Calculated properties

| formula | space group | case | theory | remark | density of states within about 0.4 eV of the Fermi level [states/eV per atom] |
|---|---|---|---|---|---|
| HfTiMo<sub>2</sub>CN<sub>3</sub> | P3m1 | superlattice with 2/2 periodicity | DFT-LDA | doubtful | 0.632 |
| Pb4C2SiGe | Pm | 1 + 1 superlattice | WC | - | 0.253 |
| LuZr | P-6m2 | superlattice with 3/3 periodicity | DFT (PBE) | - | 1.288 |
| TaWCN | P3m1 | superlattice with 1/1 periodicity | SCAN | - | 0.233 |
| CoPdNi<sub>2</sub>Ge<sub>2</sub>Si<sub>2</sub> | Pm | superlattice with 2/2 periodicity | vdW-DF-C09 | - | 0.308 |
| HfTaZr<sub>2</sub>Nb<sub>2</sub>N<sub>6</sub> | P3m1 | superlattice with 1/1 periodicity | r2SCAN meta-GGA | - | 0.372 |
| CoNiSi4 | P4/mmm | - | SCAN | - | 0.184 |
| TiSnSe<sub>2</sub>S<sub>2</sub> | P3m1 | superlattice with 4/4 periodicity | DFT-LDA | - | 0.251 |
| Ti<sub>2</sub>TaNbRu<sub>4</sub> | P4/mmm | - | WC | doubtful | 0.836 |
| SnPbSi<sub>2</sub>CGe<sub>3</sub> | Pmm2 | superlattice with 1/1 periodicity | SCAN | - | 0.282 |
| SnGeSi6 | P3m1 | 1 + 1 superlattice | DFT-LDA | - | 0.121 |
| Hf<sub>2</sub>TaNbC<sub>2</sub>N<sub>2</sub> | R3m | superlattice with 1/1 periodicity | DFT (PBE) | - | 0.310 |